Simulation summary

At the DFT-HSE06 level, complex of one oxygen vacancy and 2 hydrogen atoms near the a-Al2O3/a-InGaZn4O7 interface (0.2 Å deep in a-InGaZn4O7, measured from interface 2) (remark: one site in one model; includes a wider rearrangement of the stack; not checked against measurements) shows a binding energy, positive = bound, referenced to 2 separate H interstitial atoms 6.9 Å into the amorphous InGaZn4O7, at EF = EC(a-InGaZn4O7) of -0.13 eV.